{"compound": "Cs2Rb2AuBr2Cl", "space_group": "P2/m", "method": "vdW-DF3-opt2", "mean atomic volume [Å³/atom]": 42.3}
{"compound": "cubic V3Co", "space_group": "Pm-3n, no. 223", "system": "uniaxially strained by +3% along [110]", "method": "DFT-HSE06", "mean atomic volume [Å³/atom]": 12.2}
{"compound": "delafossite YCuO2", "space_group": "R-3m, no. 166", "system": "under biaxial strain of -2.4% in the (10-10) plane", "method": "DFT-HSE06", "mean atomic volume [Å³/atom]": 14.9}
{"compound": "orthorhombic Co6AgAl2", "space_group": "Fmmm, no. 69", "method": "DFT-HSE06", "remark": "doubtful: it relaxed to a cell whose proportions differ from the given one's by over 8%", "mean atomic volume [Å³/atom]": 13.1}
{"compound": "Tl2GeSe3", "space_group": "P-1", "system": "+0.75% biaxial strain in the (001) plane", "method": "DFT-PBEsol", "mean atomic volume [Å³/atom]": 28.5}
{"compound": "monoclinic Co2Ni2PtAl5", "space_group": "P2/m, no. 10", "method": "SevenNet-l3i5 (machine-learned potential)", "mean atomic volume [Å³/atom]": 12.5}
{"compound": "cubic BaPdSi", "space_group": "P213, no. 198", "method": "DFT-PBEsol", "mean atomic volume [Å³/atom]": 24.3}
{"compound": "Au2Pb3", "space_group": "P63/mmc", "system": "+1% biaxial strain in the (0001) plane", "method": "DFT-r2SCAN", "mean atomic volume [Å³/atom]": 27.2}